Computed values

formula & system & functional & remark & formation energy (charge +4, Fermi level at VBM) [eV] & formation energy (charge +3, Fermi level at VBM) [eV] \\
\hline
zinc-blende SiC & In replacing C, under the most favourable growth conditions for the dopant, Δμ_In = 0 eV and Δμ_C = -0.59 eV relative to the elemental phases & r2SCAN with HSE06 band edges & not converged with the cell's size; an unsure finite-size correction; not checked against measurements & 5.39 & 5.62 \\